[r2SCAN] Bi4Sn2Pt5 (R-3m, no. 166), element: Pt: mean screening shift of Pt 4f7/2 = 0.75 eV